Computed values

At the DFT-r2SCAN level, an O atom (bonded to 1 In and 3 Zn; 3.41 Å from the defect) at interstitial H (charge -1; as H on metal; nearest metals Zn at 1.6 Å, Zn at 1.7 Å, Ga at 2.7 Å, In at 2.9 Å and In at 3.3 Å) in amorphous InGaZnO4 (cooled at 3 K/ps) (remark: not checked against measurements; a learned potential made the glass; usually not the lowest form at this charge; without the cell's charged background, about 0.2 eV higher per unit of positive charge; with the core hole its sign may differ) shows an initial-state contribution to the O 1s binding energy shift from the average over O atoms in the defect-free film of -0.09 eV and an initial-state ΔBE(O 1s) vs. the same atom without the defect of 0.20 eV.